Co$_{2}$FeO$_{3}$F in Ima2 by r2SCAN+U+rVV10 => volume 11.0 Å³ per atom
Nb$_{3}$B$_{2}$H$_{3}$ in Pmmn by DFT-r2SCAN => volume 9.0 Å³ per atom
Fe2O3 in C2/c by r2SCAN+U+rVV10 => gain of a non-collinear order over the lowest collinear one 0.0 meV per magnetic atom, gain of a non-collinear order with the crystal held 0.0 meV per magnetic atom, gain of a non-coplanar order over the lowest flat or collinear one 0.0 meV per magnetic atom, gain of the lowest order found, collinear or not, over the try's own 0.0 meV per magnetic atom, net moment per magnetic atom with spins free to turn 0.00 μB, magnetisation with spins free to turn 0.00 T
CrCl in P4/nmm, transition: Néel by r2SCAN+U fit to orders, mean field => mean-field Néel temperature by the fit to orders 1088 K
TlLuZnTe$_{3}$ in Cmcm by DFT-HSE06 => calculated band gap 1.85 eV
MgPd2Al in Fm-3m, no spin by DFT-r2SCAN => formation energy -0.83 eV per atom
LaPtAu in C2/m by r2SCAN+rVV10 => shear modulus 23 GPa, Young's modulus 63 GPa
Ac2ThO4Br2 in P-3m1 by r2SCAN+rVV10 => bulk modulus 45 GPa
HfNi4B4 in P42/nmc by DFT-PBE => formation energy -0.41 eV per atom
Ti$_{2}$NbGa in I4/mmm by DFT-r2SCAN => magnetic moment 0.00 μB per atom
Cs$_{2}$AcBr$_{5}$ in P2$_{1}$/m by r2SCAN+rVV10 => density 4.31 g/cm³, energy above competing phases 56 meV/atom, cohesive energy 3.80 eV/atom
Cs$_{2}$HgAsBr$_{6}$ in Fm$\bar{3}$m by r2SCAN+rVV10 => magnetic moment 0.00 μB per atom
chlorine nitrate (NO$_{3}$Cl) in P2$_{1}$2$_{1}$2$_{1}$ by r2SCAN+D4 => density 2.05 g/cm³, energy above competing phases 53 meV/atom
NaSr$_{3}$IrO$_{6}$ in R$\bar{3}$c by DFT-r2SCAN => formation energy -2.31 eV per atom
ThTi2O6 in C2/m by DFT-PBEsol => magnetic moment 0.00 μB per atom
BiCuSeCl$_{2}$ in Pnma, compare: mixture by PBEsol against the same mixture => energy in PBEsol above the mixture of its competing phases 37 meV per atom
AlCrO$_{3}$ in R$\bar{3}$ by r2SCAN+rVV10 => magnetic moment 0.00 μB per atom
Ba3I5Cl in P2/m by DFT-PBE => density 2.98 g/cm³, energy above competing phases 26 meV/atom, cohesive energy 3.46 eV/atom
silicon(II) chloride (SiCl$_{2}$) in R$\bar{3}$ by r2SCAN+D4 => magnetic moment 0.00 μB per atom
Cs$_{2}$FeF$_{5}$ in P4/mmm by r2SCAN+U => volume 21.9 Å³ per atom
rubidium hexafluorophosphate (RbPF$_{6}$) in P6$_{3}$mc by DFT-r2SCAN => density 2.57 g/cm³, energy above competing phases 25 meV/atom, cohesive energy 4.18 eV/atom
CsMnCrSe$_{2}$ in Cccm by DFT-r2SCAN => magnetic moment 0.00 μB per atom
Rb$_{2}$CoPdF$_{6}$ in P4/mmm by r2SCAN+U => volume 15.0 Å³ per atom
CaNiIr$_{4}$ in P$\bar{6}$m2 by DFT-r2SCAN => density 14.51 g/cm³, energy above competing phases 113 meV/atom, cohesive energy 6.03 eV/atom, states at Fermi level 1.08 per eV per atom
Sr$_{2}$CoScAsO$_{3}$ in P4/nmm by DFT-r2SCAN => volume 15.8 Å³ per atom
chlorine cyanide (CNCl) in Pmmn, element: Cl by r2SCAN+D4 => field gradient Vzz at Cl 40.79 10²¹ V/m², asymmetry η of the gradient at Cl 0.01, quadrupole coupling of ³⁵Cl 80.58 MHz, quadrupole resonance frequency of ³⁵Cl 40.29 MHz
half-Heusler LuPdSb in F$\bar{4}$3m by DFT-HSE06 => volume 22.8 Å³ per atom
Sr$_{3}$Fe$_{2}$TeO$_{9}$ in P$\bar{3}$c1 by DFT-HSE06 => magnetic moment 0.00 μB per atom
Mn2Sc7S10 in C2/m by r2SCAN+rVV10 => volume 18.2 Å³ per atom
CsAlTe$_{2}$ in C2, no spin by DFT-PBE => density 4.16 g/cm³, cohesive energy 3.04 eV/atom
K2OsBr6 in I4/mmm by r2SCAN+rVV10 => density 4.63 g/cm³, energy above competing phases -33 meV/atom, cohesive energy 3.19 eV/atom
Li$_{3}$Mo$_{4}$O$_{8}$ in C2 by r2SCAN+U => volume 11.0 Å³ per atom